{"compound": "NbPtGe", "space_group": "Pnma", "method": "r2SCAN, from the optical spectrum", "free-carrier plasma energy [eV]": 2.73}
{"compound": "Mo₅Cr₁₁", "space_group": "Pm", "method": "r2SCAN+rVV10", "mass density [g cm⁻³]": 8.00, "signed distance to the hull of all other phases (positive above) [meV/atom]": 115, "cohesive energy [eV atom⁻¹]": 4.34, "DOS at EF [per eV per atom]": 0.238}
{"compound": "Mg₂Ag₅(221) surface", "space_group": "C2/c", "method": "DFT-r2SCAN", "γ_surf [J/m2]": 1.00}
{"compound": "Dy₂Hg₃", "space_group": "I4/mmm", "method": "DFT-r2SCAN", "volume [Å³ per atom]": 24.3}
{"compound": "In₃TeSe₃", "space_group": "C2/m", "method": "r2SCAN+rVV10", "net magnetization [Bohr magnetons per atom]": 0.00}
{"compound": "NaNbS6", "space_group": "Cc", "method": "r2SCAN+rVV10", "formation energy [eV atom⁻¹]": -0.78}
{"compound": "Al₂(CN₂)₃", "space_group": "R3̄c", "method": "a fit to the RPA's screening (on r2SCAN's bands)", "range-separation parameter μ [Å⁻¹]": 1.39}
{"compound": "AgIn₂AsTe₂", "space_group": "I4̄m2", "method": "DFT-r2SCAN", "formation energy [eV atom⁻¹]": -0.37}
{"compound": "AgHg₂BSe₄", "space_group": "I4̄", "method": "DFT-HSE06", "calculated direct band gap [eV]": 0.65, "calculated band gap with SOC [eV]": 0.55, "mass density [g cm⁻³]": 7.20, "signed distance to the hull of all other phases (positive above) [meV/atom]": 44}
{"compound": "ordered Cd₀.₂₅Zn₀.₇₅O", "space_group": "P4̄3m", "method": "r2SCAN+rVV10", "bulk modulus [GPa]": 141}
{"compound": "SrYPd", "space_group": "P2₁/c", "method": "DFT-r2SCAN", "maximum local magnetic moment [μB]": 0.07, "saturation magnetic polarisation Js [T]": 0.04, "magnitude of the spin polarisation of the Fermi-level density of states [%]": 0.00}
{"compound": "Ti3O", "space_group": "P-31c", "method": "DFT-r2SCAN", "current spin polarisation (positive for majority spin) [%]": 0.00, "min. plasma freq. over all directions [eV]": 1.18, "free-carrier plasma frequency along the direction where it is highest [eV]": 2.01, "electron mean free path–resistivity product λρ_0 [10⁻¹⁶ Ω m²]": 36.0, "ρλ figure of merit along the optimum axis [10⁻¹⁶ Ω m²]": 22.7, "ρλ along the worst axis [10⁻¹⁶ Ω m²]": 50.8}
{"compound": "Ir₇Zn₅B₃", "space_group": "Pmma", "method": "DFT-r2SCAN", "bulk modulus [GPa]": 241}
{"compound": "SbSeI", "space_group": "Pnma", "method": "r2SCAN+D3, from the elastic constants", "vL (polycrystal) [km s⁻¹]": 2.43, "S-wave velocity VS of the polycrystalline aggregate [km s⁻¹]": 1.35, "elastic Debye temperature [K]": 137}
{"compound": "Cu₂HfGa(101̄6) surface", "space_group": "P6₃/mmc", "method": "DFT-PBEsol", "γ_surf [J/m2]": 2.13}
{"compound": "sodium carbodiimide (Na₂CN₂)", "space_group": "C2/m", "method": "DFT-r2SCAN", "mass density [g cm⁻³]": 2.24, "signed distance to the hull of all other phases (positive above) [meV/atom]": -161, "cohesive energy [eV atom⁻¹]": 4.45}
{"compound": "trirutile nickel(II) antimonate", "system": "temperature: 300", "method": "Boltzmann equation in r2SCAN+U", "remark": "without scattering by spins", "mean phonon thermal conductivity κph at room temperature calculated using r2SCAN with a Hubbard U correction [W/mK]": 30.99, "minimum over directions of the lattice thermal conductivity κl at room temperature from Boltzmann transport using r2SCAN with a Hubbard U correction [W/mK]": 28.90, "lattice thermal conductivity anisotropy κ_max/κ_min at room temperature (r2SCAN+U, BTE)": 1.22}
{"compound": "SrGa2As2", "space_group": "P21/c", "method": "r2SCAN+rVV10", "modulus of rigidity [GPa]": 29, "elastic modulus (E) [GPa]": 73}
{"compound": "ScPt2In2", "space_group": "Pmmn", "system": "(101) surface", "method": "r2SCAN+rVV10", "γ_surf [J/m2]": 1.31}
{"compound": "Ni2ZnSi2", "space_group": "P-3m1", "system": "(10-10) surface, no spin", "method": "DFT-r2SCAN", "WF [eV]": 4.56}
{"compound": "MgSb₂Te₄(0001) surface", "space_group": "R3̄m", "method": "r2SCAN+rVV10", "γ_surf [J/m2]": 0.16}
{"compound": "SrPtZn₄", "space_group": "P6̄m2", "method": "r2SCAN, from the Fermi surface", "average Drude plasma frequency [eV]": 5.58}
{"compound": "Cu₂MgSnTe₄", "space_group": "I4̄", "method": "r2SCAN+rVV10", "mass density [g cm⁻³]": 5.50, "signed distance to the hull of all other phases (positive above) [meV/atom]": 30, "cohesive energy [eV atom⁻¹]": 3.30}
{"compound": "Hf₃TaAl₂C₂(101̄1) surface", "space_group": "P3m1", "method": "DFT-r2SCAN", "γ_surf [J/m2]": 2.24}